At the DFT-PBEsol level, ZrSn2GeS4Se4 (#5) (lattice fixed to that of Sn2TiGeS4Se4) shows a calculated band gap of 1.17 eV.

At the DFT-PBEsol level, TlCuO (Cmcm) shows a formation energy of -0.45 eV/atom.